DFT results

Crystal & Symmetry & System & Method & Remark & Result \\
\hline
amorphous In-Ga-Zn-O (In:Ga:Zn = 3:1:1) & - & O atom (bonded to 1 Ga and 2 Zn; 2.70 Å from the defect) at an O vacancy (charge 0; the missing O was bonded to 1 In and 3 Zn; nearest metals In at 1.2 Å, Zn at 2.0 Å, Zn at 2.4 Å, Zn at 2.8 Å and Zn at 3.3 Å) & LAK on r2SCAN geometries & such values missed their lab check; a learned potential made the glass & NQCC C_Q for ¹⁷O -3.86 MHz \\
3C-SiC & F-43m & Cl on C's site, charge +3 & HSE06 (partly with r2SCAN force constants) + T-matrix & not checked against measurements; the defect's scattering is probably a little low; a weak resonance can come from the cell's size; from a small supercell, whose images affect the defect strongly & frequency of resonant phonon scattering 6.6 THz \\
alpha-Al2O3 & R-3c & Si on Al's site, charge 0, spin 1/2, about C3 symmetry, nucleus: Al with 6 O at 1.85 to 1.97 Å, 3.14 Å from the atom with the most spin, mean of 3 alike & HSE06 & this charge is never the stable one; the isotropic part lacks core polarization & ²⁷Al isotropic hyperfine coupling constant 7.06 MHz; b(²⁷Al) = (A_∥ − A_iso)/2 0.58 MHz \\
the reaction Ni(iPr-amd)2* → Ni(CH3CH(CH3)NC(CH2)NCH(CH3)CH3)(iPr-amd)* + H* on Ni/Si-terminated NiSi(111) precovered with 2.6 Si per nm² & - & 1.54 nm² cell, iPr-amd: N,N'-diisopropylacetamidinate & rev-vdW-DF2 & this method missed its lab check on clean surfaces' barriers; the clean surface was searched harder than the layer; it binds differently on the clean surface & coverage-induced shift of the transition-state energy from its clean-surface value, both relative to the gas phase 1.56 eV \\
the reaction CH3C* → CH3* + C* on Si-terminated Mo5Si3(110) & - & - & optB88-vdW//rev-vdW-DF2 & the same calculation in rev-vdW-DF2 missed its lab check & activation energy from the adsorbed reactant 2.33 eV \\
bare W(110) versus amorphous Si3N4 with 4.3 NH2 and 4.3 NH per nm² & - & initial uptake of HfI4 after the inhibitor bis(dimethylamino)dimethylsilane (100 Pa; a layer with a one-molecule gap in each cell wherever it stays), precursor at 10 Pa & transition-state theory on optB88-vdW//r2SCAN+rVV10 (no better than guessing on published processes) & r2SCAN+rVV10 missed its lab check on sticking probabilities; first steps on ideal surfaces, not a film's selectivity; one patch of a glass that a learned potential made; the slab has a lower form; this approach missed its lab check on selectivity; uptake on Si3N4 may be too high; uptake on W(110) may be too high & orders of magnitude by which uptake on W(110) is faster than on Si3N4 at 150 °C 0.0; orders of magnitude by which uptake on W(110) is faster than on Si3N4 at 250 °C 0.0; orders of magnitude by which uptake on W(110) is faster than on Si3N4 at 350 °C 0.0 \\
AuCu3-type LuGa3 & - & r2SCAN lattice parameters and atomic positions & r²SCAN & - & Fermi velocity averaged over the Fermi surface 10.4 ×10⁵ m/s \\
5-atom ruthenium cluster on the α-cristobalite SiO2(101) surface functionalized with 4.9 Si-CH3 groups/nm² & - & minimum-energy configuration found, non-reacted with the surface & r2SCAN+rVV10 & this method missed its lab check; rests on an intact structure that is metastable against reacting with the surface & energy gain per atom on clustering of isolated adatoms (positive if clustering is favourable) 2.45 eV; adatom detachment energy (one atom, final state an isolated adatom) 3.63 eV; binding energy relative to separate adsorbed clusters of 3 and 2 atoms (positive if bound) 4.93 eV \\